First-principles data

Task: estimate the r²SCAN+D3(BJ) result for the neutral W vacancy in MoW2ZrS8 in #8 (24-atom cell, from the pure elements).
Answer: E_f 6.0 eV

Task: estimate the vdW-DF3-opt2 result for P at the S position (site 5 of 6) in SnMo2S6 in #156 (1 in 24).
Answer: calculated HOMO-LUMO gap 0.000 eV